Simulation summary

compound	symmetry	case	functional	remark	E_surf [J m⁻²]
ordered ZnIn₀.₇₅Ga₀.₂₅AsTe	P1	(2 1 1̄) face	r²SCAN+rVV10	-	0.6
NaBi3O8	C2/m	(401) surface	r²SCAN+rVV10	may be polar	0.8
Sm3Sc2Pt3	P63/mcm	(0001) surface	r²SCAN	-	1.1
Al2 Be1 N4 Sn1	Cm	(0 1 0) face	r²SCAN	-	2.5
ordered Mg₀.₅Hg₀.₅As₂	F222	(0 1 0) face	r²SCAN	-	0.5
Ba2 Bi2 Gd5 Te5	I4/mmm	(0 0 1) face	r²SCAN	-	0.3
Hf2 Ir2 Rh5 Sb7 Ta4	C2	(2 0 1̄) face	r²SCAN	-	1.7
Au2 In5 K3	Ibam	(1 0 1) face	r²SCAN	-	0.3
ZrTe3	P-3m1	(0001) surface	r²SCAN+rVV10	-	0.2
Ba7 Hg1 O28 Sr6	P1̄	(2 1 2̄) face	r²SCAN	-	0.5
Ga2 Zr1	P6₃/mmc	(101̄2) face	r²SCAN	-	1.5
N1 O1 Ti4	P3̄m1	(011̄2) face	r²SCAN	-	1.9
Al1 Ge1 Mg1 Nd1 Te2	R3̄m	(0001) face	r²SCAN	-	0.0
ordered KTa₀.₅Nb₀.₅O₃	P4mm	(1 0 1) face	r²SCAN	-	1.2
In8As7NS32	P-4	(112) surface	r²SCAN+rVV10	may be polar	0.4
CsPb	I41/acd	(114) surface	r²SCAN+rVV10	perhaps lowered by a distortion	0.3